Crystal & Symmetry & Case & Functional & Remark & Result \\
\hline
HfTaV$_{2}$O$_{6}$ & R3 & on the lattice of TiTaV2O6 & DFT-PBEsol & - & electronic DOS in a window of about ±0.2 eV centered on the Fermi energy 0.402 states/eV per atom; near-E$_{F}$ spin polarization 50.54 %; largest atomic spin magnetic moment 1.667 μB \\
ordered InAu$_{2}$Sb$_{0.5}$As$_{0.5}$ & I4/mmm & - & DFT-r2SCAN & doubtful & electronic DOS in a window of about ±0.2 eV centered on the Fermi energy 0.428 states/eV per atom \\